r2SCAN run on InGaZnO4 quenched into the amorphous state at 3 K ps⁻¹, In atom (bonded to 5 O; 3.17 Å from the defect) at an O vacancy holding two H (charge 0; as two H on metals; the missing O was bonded to 1 In, 1 Ga and 1 Zn; nearest metals Zn at 2.1 Å, In at 2.1 Å, Zn at 2.7 Å, Ga at 3.0 Å and Ga at 3.1 Å) (remark: such values missed their lab check, which had only other elements; a learned potential made the glass) finished: indium-115 quadrupolar coupling C_Q = 284 MHz, electric field gradient asymmetry parameter = 0.42